DFT results

Hf₀.₅Zr₀.₅O₂ (Pca2₁), biaxially strained (+2%) (001) film, single Hf₁₆Zr₁₆O₆₄ SQS, coherent polarization reversal by exchange of the polar and nonpolar spacer layers
functional: r²SCAN+rVV10
transition-state cell volume normalized per cation site: 34.68 Å^3
calculated E_gap (at the transition state): 4.7 eV

Gd-substituted polar orthorhombic HfO₂ with Gd on 12.5% of cation sites and 3.12% of the O sites vacant to compensate it, (001) film, in-plane biaxial strain +2%, a single quasi-random Hf₂₈Gd₄O₆₂ configuration
functional: DFT-LDA
remark: not checked against measurements
mean static relative permittivity at constant strain: 23.6
ε_zz^S (static, z along the film normal): 24.5
average high-frequency dielectric constant ε_∞: 5.02
long-axis (a) static dielectric constant, strain-clamped: 20.6
static dielectric tensor component ε_22 at constant strain: 25.6
ε_cc(0) at fixed strain, c being the polar axis: 24.5

graphite (0001), one impact of a neutral 5 eV Ar atom, incidence angle 60° from the surface normal, impact parameters 1.79 and 1.37 Å to two top-layer C atoms, slab at 0 K, depth measured from the topmost host atom, positive inward
functional: r²SCAN molecular dynamics
remark: the total energy wasn't well conserved; one trajectory, not a mean
total kinetic energy of the slab atoms after 72.8 fs: 0.51 eV
total kinetic energy of the slab atoms after 88.4 fs: 0.50 eV
total kinetic energy of the slab atoms after 119.6 fs: 0.53 eV
total kinetic energy of the slab atoms after 135.2 fs: 0.52 eV
total kinetic energy of the slab atoms after 150.7 fs: 0.44 eV
total kinetic energy of the slab atoms after 181.9 fs: 0.80 eV

[CdCl₄]2- in aqueous media, tetrahedral geometry, singlet state
functional: B3LYP-D4/C-PCM with 12 explicit outer waters
⟨d(Cd–Cl)⟩: 2.527 Å
number of H-bonds donated to outer-shell waters: 0.00
number of hydrogen bonds donated to the solute by outer-shell water molecules: 10

a-SiO₂ with 4.1 surface OH sites per nm², band of the symmetric Si-Cl stretch of Cl bonded to Si (mixed with the motion of the slab's own bonds; skeletal bend at Si bonded to three Cl and O; one mode per cell) at the reacting site after the step O-H* + SiCl4 → O-SiCl3* + HCl, slab model with a cell area of 1.5 nm²
functional: rev-vdW-DF2
remark: such values missed their lab check in r2SCAN+rVV10; one small patch, and a learned potential made the glass; the product may have lower forms; less sure, as it couples to atoms that were held
wave number (harmonic): 434 cm-1

one Ga atom on a free-standing h-BN sheet, one layer thick, with a 21.8° grain boundary built from 5-7 dislocation cores with B-B bonds, at the saddle point for penetration through the sheet
functional: r²SCAN+rVV10
E_def of the sheet: 6.84 eV

gaseous SnCl2(OH)⁻, singlet, anion of: dichloro(hydroxo)tin
functional: ωB97X-D3(BJ)
net atomic charge of tin in the Hirshfeld scheme: 0.18 e
Hirshfeld charge q(Cl) per atom: -0.42 e
sum of Hirshfeld atomic charges over the OH ligand: -0.34 e

wurtzite GaN with Mg on 16.7% of the cation sites and Ti on 16.7% of the cation sites, (0001) film at 0% biaxial strain, one quasi-random Ga32Mg8Ti8N48 cell
functional: r²SCAN+rVV10
remark: not checked against measurements
low-frequency dielectric constant for E ⊥ c, clamped cell: 10.77
clamped static relative permittivity along the c axis: 12.48